compound & space group & case & theory & remark & result \\
\hline
monoclinic (P21/c) Hf0.5Zr0.5O2 with Al on 3.12% of the cation sites, Gd on 3.12% of the cation sites and compensating vacancies on 1.56% of the O sites & - & stress-free, one quasi-random Hf15Zr15AlGdO63 cell & r²SCAN+rVV10 & - & density (ρ) 7.851 g/cc; effective polar phonon wavenumber 343 cm⁻¹ \\
solid Pb(C14H23)2 (C14H23 has SMILES CC(C)c1cc(C(C)C)c(C(C)C)[cH-]1) & - & molecular crystal in the P$\bar{1}$ structure, primitive cell of 1 formula unit & rev-vdW-DF2 & - & D$_{calc}$ 1.504 g/cc; lowest zone-center optical phonon frequency 33 cm⁻¹ \\
CuAl$_{2}$ & I4/mcm, no. 140 & randomly placed In atoms on Al sites, 6.2 defects per 100 lattice sites, i.e. 9% of the Al sublattice & PBEsol & - & D$_{calc}$ 4.95 g/cc; volume change relative to the perfect crystal with the same number of lattice sites (uncertainty at least 0.5 percentage points) 3.4 % \\
RuAl & Pm-3m & randomly placed Hf atoms on Al sites, 2.8 per 100 lattice sites, or 6% of the Al sites & PBEsol & - & D$_{calc}$ 8.46 g/cc; volume change relative to the perfect crystal with the same number of lattice sites (uncertainty at least 0.5 percentage points) 1.6 % \\
RhSi & Pnma & randomly placed Cl atoms on Si sites, 6.0 per 100 lattice sites, or 12% of the Si sites & PBEsol & a cell changed shape, which a film might not allow & D$_{calc}$ 7.84 g/cc; volume change relative to the perfect crystal with the same number of lattice sites (uncertainty at least 0.5 percentage points) 3.4 % \\
monoclinic P21/c ZrO$_{2}$ with 6.25% cation-site Nd doping and 1.56% of O sites vacant for charge compensation & - & epitaxial constraint: polar phase (001), biaxial strain 0%, orientation of lowest energy for this phase, 1 SQS, Zr$_{30}$Nd$_{2}$O$_{63}$ & r²SCAN+rVV10 & - & density (ρ) 5.937 g/cc; effective polar phonon wavenumber 338 cm⁻¹ \\
WC & P-6m2 & randomly placed Ti atoms on W sites, 11.8 per 100 lattice sites, or 24% of the W sites & PBEsol & - & D$_{calc}$ 13.2 g/cc; volume change relative to the perfect crystal with the same number of lattice sites (uncertainty at least 0.5 percentage points) 0.3 % \\
Ca,W-codoped polar orthorhombic ZrO$_{2}$ (Pca2₁) with 3.12% Ca and 3.12% W on the cation sites & - & cell and ions relaxed to zero stress, single Zr$_{30}$CaWO$_{64}$ SQS cell & r²SCAN+rVV10 & - & density (ρ) 6.085 g/cc; effective polar phonon wavenumber 300 cm⁻¹ \\